Calculated properties

Within transition-state theory on HSE06-D3(BJ)//r2SCAN+rVV10, the reaction Ru(tmm)(CO)3 → Ru(tmm)(CO)2* + CO (Ru(tmm)(CO)3 = tricarbonyl(trimethylenemethane)ruthenium) at a full inhibitor layer of butylphosphonic acid (bound by BuPO3H2 + H* → PC4H10O3* + H2; 5.1 per nm²) on Si(100) (2×1) reconstructed surface with every dimer atom capped by one H (1.18 nm² surface unit cell, gas-phase pressure of 10 Pa) (remark: not checked against measurements; a surface atom is drawn up, over an unknown barrier; from a constrained structure, not a true saddle; its electronic state is in doubt; other bonds change too; the final products' energy is unknown; with estimated vibrations) is found to have a base-10 logarithm of the per-site net rate in s⁻¹ at 150 °C, assuming no competing reactions of -66.4, a base-10 logarithm of the per-site net rate in s⁻¹ at 250 °C, assuming no competing reactions of -53.6 and a base-10 logarithm of the per-site net rate in s⁻¹ at 350 °C, assuming no competing reactions of -44.8.
the reaction Mo(CH2CHCH2)2* → Mo(CH2CHCH2)(CH2CHCH)* + H* on Mo(110) was studied in r2SCAN+rVV10//rev-vdW-DF2 (remark: the same calculation in rev-vdW-DF2 missed its lab check), where its reaction barrier measured from the adsorbed reactant equals 0.68 eV.